Simulation summary

Within HSE06 ΔSCF on r²SCAN+rVV10 geometries, a Hf atom (in C4H12HfN2; bonded to 2 N, and to 3 O of the surface) of the adsorbed product of the step Hf(NMe2)3* → Hf(NMe2)2* + NMe2* (earlier: Hf(NMe2)4 dissociates at its bond to NMe2) on bare monoclinic HfO2(-111) (coverage 0.76 per nm²) (remark: its lab check passed, but had no case like this; its calibration, in a metal, may not carry over; the product may have lower forms; less sure for a transition metal in a compound) is found to have a BE(Hf 4f7/2) relative to E_vac of the surface prior to adsorption (single-line experimental calibration) of 20.80 eV.